Calculated properties

* bilayer of a-Al2O3 on top of a-SiO2, Al atom (bonded to 5 O at 1.70 to 2.14 Å; 0.1 Å into the amorphous Al2O3 from the interface) in a stack: HSE (remark: one small model of the interface) ground-state IAO charge of Al 1.35 e
* a-Al2O3/SnO(001) heterostructure, Al atom (bonded to 4 O at 1.74 to 1.78 Å; 6.4 Å into the amorphous Al2O3 from the interface) in a stack: HSE06 on HSE06+D3(BJ) geometries (remark: one small model of the interface) ground-state IAO charge of Al 1.34 e
* Al2O3/cation-terminated In0.5Ga0.5As(001), Al atom (bonded to 4 O at 1.85 to 1.92 Å; 2.0 Å from the defect's centre; 4.6 Å into the amorphous Al2O3 from the interface) at an O vacancy (charge 0; 4.5 Å into the amorphous Al2O3 from the interface) in a stack: HSE (remark: one small model of the interface; the alloy is an ordered stand-in) ground-state IAO charge of Al 1.15 e
* bilayer of a-Al2O3 on top of a-Si3N4, Al atom (bonded to 4 O at 1.72 to 1.82 Å; 5.3 Å into the amorphous Al2O3 from the interface) in a stack: HSE (remark: one small model of the interface) ground-state IAO charge of Al 1.39 e
* amorphous Al2O3 on amorphous InGaZn4O7, Al atom (bonded to 4 O at 1.73 to 1.81 Å; 3.1 Å from the defect's centre; 0.9 Å into the amorphous InGaZn4O7 from the interface) at an O vacancy with added 2 H (charge +4; 1.6 Å into the amorphous Al2O3 from the interface) in a stack: HSE (remark: one small model of the interface; includes a wider rearrangement of the stack; atoms move off their sites; the passivant doesn't stay bonded at the defect) ground-state IAO charge of Al 1.27 e
* Al2O3 on As-terminated GaAs(001), Al atom (bonded to 4 O at 1.73 to 1.85 Å; 1.9 Å into the amorphous Al2O3 from the interface) in a stack: HSE (remark: one small model of the interface) ground-state IAO charge of Al 1.36 e